Simulation summary

Within r2SCAN, F diffusing interstitially in NbN (niobium mononitride) [P6̄m2] (at the energy maximum along the 3D migration pathway, 4 Nb and 3 N around F, host N pushed off regular sites) is found to have a closest F-Nb contact of 1.97 Å, a closest F-N contact of 1.98 Å, an off-center displacement of F from the vacancy at the nearest ideal N site of 1.16 Å and a site-to-site distance d for the F jump of 1.97 Å.